MgO3S (P-43m, no. 215) / DFT-PBE / density 1.32 g/cm³ / energy above competing phases 63 meV/atom / cohesive energy 4.62 eV/atom
Co4NiSc (F-43m, no. 216) / DFT-r2SCAN / density 7.53 g/cm³ / cohesive energy 4.69 eV/atom / states at Fermi level 0.917 per eV per atom
CaCl4Cr (I4/mcm, no. 140) / r²SCAN+rVV10 / volume 23.3 Å³ per atom
spinel CdCr2O4 / r²SCAN+rVV10 / energy of formation -2.17 eV per atom